Simulation summary

KNaLiAg3P2 (space group R3m) by HSE06 → theoretical smallest direct gap 1.136 eV, median energy of the optical transitions 3.254 eV
chalcopyrite LiInSe2 (space group I-42d) by vdW-DF-C09 → theoretical band gap 1.7 eV; vs experiment: LiInSe2 (Pna21): band gap 2.85 eV
AgTeS2 (space group Pmn21), (010) biaxial strain, ε = +2% by PBEsol (remark: doubtful: the average over energy may be far from the value at the Fermi level itself, and can even change the other way) → density of states within about 0.2 eV of the Fermi level 0.241 states/eV per atom
UCd2O5 (space group C2/c), ε_biax = +3% in the (001) plane, all other strains zero by r2SCAN (remark: doubtful: two programs disagree under PBEsol) → shortest distance from Cd to its first shell of neighbours 2.229 Å, longest distance from Cd to its first shell of neighbours 2.523 Å
Sc2Zr3Co2 (space group C2/m) by HSE06 → theoretical band gap 0.0 eV
Lu3ScGe4 (space group Cm), +2% biaxial strain in the (010) plane, other dimensions held by HSE06 (remark: doubtful: the average over energy may be far from the value at the Fermi level itself, and can even change the other way) → density of states within about 0.2 eV of the Fermi level 0.373 states/eV per atom
Pt4GeSe5 (space group R-3m) by PET-OMat-S (machine-learned potential) (remark: without LO-TO splitting) → top optical phonon 161 cm-1
Pd7Sn3 (space group C2/m) by HSE06 → density of states within about 0.2 eV of the Fermi level 0.329 states/eV per atom
HfPt2S2Se4 (space group Cm) by rev-vdW-DF2 → mean electron mass 0.35 m_e
Mg2ZnHgSe4 (space group Cm) by BEEF-vdW → volume 27 Å³/atom
SrSn3Ti4O12 (space group Amm2), -0.5% uniaxial strain along [010] by r2SCAN → volume 13 Å³/atom
AgAl2S4 (space group P-42m) by LDA → density of states within about 0.2 eV of the Fermi level 0.535 states/eV per atom, shear modulus (Hill average) 16.87 GPa, Young's modulus (Hill average) 45.46 GPa, elastic constant C11 68.70 GPa, elastic constant C12 55.38 GPa, elastic constant C13 33.26 GPa